First-principles data

MgAg2ZrSe4 (space group I-4); HSE12s; single-crystal elastic constant C13: 41.19 GPa; single-crystal elastic constant C33: 55.52 GPa; single-crystal elastic constant C44: 14.10 GPa; Voigt-Reuss-Hill Poisson ratio ν_VRH: 0.389; longitudinal acoustic velocity (polycrystalline average): 3.527 km/s; transverse acoustic velocity vT in polycrystalline form: 1.502 km/s
RbCeS2 (space group R-3m); LDA (VWN); magnetic moment per atom: 0.25 μB per atom
Sc6WO12 (space group R-3, rhombohedral), biaxial ε∥ = -1.2%, (0001) plane; r2SCAN; mh* (harmonic average over directions): 1.179 m₀; E_strain: 3.798 meV atom⁻¹; average in-plane normal stress (+ tensile, − compressive): -4.174 GPa
Pd2Ni (space group I4/mmm, tetragonal), opposite spins on successive (110) layers; HSE03 (remark: doubtful: the run may have ended in a false, metastable or unconverged electronic or spin state); magnetic moment per atom: 0.00 μB per atom
Fe3Ni5 (space group Cmmm, orthorhombic); SevenNet-l3i5 (machine-learned potential); modulus of rigidity (Hill average): 72.59 GPa; isotropic Young's modulus in the Voigt–Reuss–Hill (VRH) scheme: 195.2 GPa; Voigt-Reuss-Hill Poisson ratio ν_VRH: 0.344; longitudinal acoustic velocity (polycrystalline average): 5.968 km/s; transverse acoustic velocity vT in polycrystalline form: 2.908 km/s; elastic-constant Debye temperature TD: 435.4 K
Ti5In (space group Cmmm, orthorhombic); MACE-MPA-0 (machine-learned potential); atomic volume: 17.9 A^3/atom
SrMg3PbN4 (space group P-1, triclinic), ordering with P1 symmetry, 27% of pairs unlike; HSE06 (remark: doubtful: a label or description may not fit the structure that was computed); configurational energy relative to the ordered Cm structure containing 46% unlike pairs: -6.996 meV atom⁻¹
Ti2ZrSiGe5 (space group C2, monoclinic); r2SCAN; average nearest-neighbor distance at the 10-coordinate Zr site: 2.825 Å
Hf2IrRhCo2Ga2 (space group P-4m2, tetragonal); HSE06; calculated band-gap energy: 0.00 eV
CoGe (space group F-43m, cubic); PET-OMat-S (machine-learned potential); atomic volume: 18.2 A^3/atom
BaNb2O6 (space group Pmma), +2.4% biaxial strain in the (001) plane; r2SCAN; E_strain: 14.40 meV atom⁻¹; average in-plane normal stress (+ tensile, − compressive): 6.791 GPa
La2Sc2HfZrPt4 (space group C222), +2.25% shear strain between [100] and [001]; r2SCAN+SOC; DOS within ~0.2 eV of EF: 0.811 states/eV per atom